Simulation summary

- Hf<sub>2</sub>TiO (Cc): MACE-MPA-0 (machine-learned potential) bulk modulus B<sub>0</sub> 164 GPa
- Au<sub>4</sub>CuIn<sub>5</sub> (P3m1): PET-OMat-S (machine-learned potential) bulk modulus B<sub>0</sub> 59 GPa
- FeRuPt<sub>4</sub>Ni<sub>4</sub> (P4mm): PET-OMat-S (machine-learned potential) bulk modulus B<sub>0</sub> 216 GPa
- NaAlSe<sub>2</sub> (P-3m1): DFT-PBEsol bulk modulus B<sub>0</sub> 51 GPa